Calculated properties

rock-salt magnesium selenide(001) slab, 13.6 Å film by PW91 → E_vac − E_CBM 3.36 eV
SnSSe, sheet by PW91 (remark: doubtful) → E_vac − E_CBM 5.34 eV
BN, neutral N vacancy in a sheet, 32-atom cell by MS2 → E_vac − E_CBM 2.38 eV
diamond cubic silicon(001) slab [Fd3̄m], 9.6 Å film, hydrogen-capped by AM05 → E_vac − E_CBM 3.76 eV
Al1 B1 N2(112̄0) slab [R3m], 8.6 Å film by DFT-PBE → E_vac − E_CBM 2.58 eV
ordered Hf₀.₅Ti₀.₅O₂(010) slab [P2₁/m], 7.3 Å film by DFT-PBE → E_vac − E_CBM 3.93 eV
skippenite (Bi₂Se₂Te) [R3̄m], ultrathin sheet, 2 layers by r2SCAN+D3(BJ) → E_vac − E_CBM 4.71 eV
ordered In₀.₇₅Ga₀.₂₅Se, ultrathin sheet by r2SCAN+D4 (remark: doubtful) → E_vac − E_CBM 4.17 eV
Cd1 Sn1 Te2(112̄0) slab [R3̄m], 4.4 Å film by WC → E_vac − E_CBM 4.03 eV
cadmium chloride, ultrathin sheet by DFT-PBEsol → E_vac − E_CBM 3.97 eV
Al2CS [R3m], (11-20) surface, 10.4 Å film by DFT-PBE → E_vac − E_CBM 3.82 eV
nickel(II) bromide [R3̄m], ultrathin sheet, 3 layers by DFT (LDA) → E_vac − E_CBM 5.58 eV
ordered ZnS₀.₅Se₀.₅(112̄0) slab [P3m1], 7.9 Å film by DFT-r2SCAN → E_vac − E_CBM 3.48 eV
Bi1 Ge2 Sb1 Te5(010) slab [Cm], 6.2 Å film by DFT-PBE → E_vac − E_CBM 3.77 eV
lanthanum yttrium oxide(112̄0) slab [P3m1], 5.7 Å film by HSE06@PBE → E_vac − E_CBM 1.14 eV
BaSnF4 [P4/nmm], sheet, 2 layers by PBE+D3(BJ) → E_vac − E_CBM 2.11 eV
ordered Zn₀.₅Hg₀.₅Se₀.₅Te₀.₅(112̄0) slab [R3m], 8.8 Å film by DFT-PBE → E_vac − E_CBM 4.26 eV
C1 F1 O3 Rb1 Sr1(112̄0) slab [P6̄m2], 5.3 Å film by DFT-PBEsol → E_vac − E_CBM 1.57 eV
rubidium sulfide, (111)-oriented film, about 9 Å thick by HSE06@PBE → E_vac − E_CBM 1.04 eV
F2 H4 N2 Sn1 [C2/m], ultrathin sheet, 2 layers by DFT (LDA) → E_vac − E_CBM 2.75 eV
B-tantala(001) slab, 13.4 Å film by optB86b-vdW → E_vac − E_CBM 5.71 eV; vs experiment: Ta2O5 (phase not stated): electron affinity 3.3 eV
ordered In₀.₇₅Al₀.₂₅P(112̄0) slab [P3m1], 10.2 Å film by HSE06@PBE → E_vac − E_CBM 3.61 eV
ordered Ga₀.₆Al₀.₄As₀.₂Sb₀.₈(010) slab [Cm], 8.6 Å film by DFT-PBEsol → E_vac − E_CBM 4.11 eV
ordered Cd₀.₅Hg₀.₅Te(112̄0) slab [R3m], 9.4 Å film by DFT-PBE → E_vac − E_CBM 4.24 eV
indium monosulfide [R3m], ultrathin sheet, 2 layers by PBE+D3(BJ) → E_vac − E_CBM 4.76 eV
orthorhombic barium hydride(100) slab, 16.6 Å film by DFT-r2SCAN → E_vac − E_CBM 1.74 eV
Ga3As2Sb [Imm2], (010) surface, 18.5 Å film by revPBE → E_vac − E_CBM 4.17 eV
Ge2SbInS5 [P3m1], sheet, 1 layer by HSE06@PBE (remark: doubtful) → E_vac − E_CBM 4.56 eV
B2 N1 P1(112̄0) slab [R3m], 10.1 Å film by rSCAN → E_vac − E_CBM 4.74 eV
S1 Se1 W1 [R3m], ultrathin sheet, 3 layers by optB86b-vdW (remark: doubtful) → E_vac − E_CBM 5.26 eV
antifluorite magnesium stannide(111) slab, 15.6 Å film by DFT-r2SCAN → E_vac − E_CBM 2.94 eV
delta-GaSe [P63mc], sheet, 1 layer by rev-vdW-DF2 → E_vac − E_CBM 4.13 eV; vs experiment: GaSe (phase not stated): electron affinity 3.35 eV